DFT results

HSE06 gives the (010) surface of alpha-SnS in Pnma (6.0 Å film) a calculated VBM–CBM gap of 1.3 eV. In the lab, bulk SnS (orthorhombic, Pnma) shows a band gap of 1.1 eV (approximate).